Simulation summary

HSE06 at r2SCAN's lattice predicts that a tin dopant on a gallium site next to a sulfur dopant on an arsenic site in AsGa (charge 0, C3v symmetry) (remark: the structure may be metastable in r2SCAN) has a mean distance from S to 3 Ga neighbours (for the defect's S, 64-site cell, one k-point) of 2.363 Å. PBEsol at r2SCAN's lattice gives a sulfur dopant on a nitrogen site next to an iron dopant on a gallium site in GaN (charge 0, Cs symmetry) a mean distance from S to 3 Ga neighbours (for the defect's S) of 2.240 Å.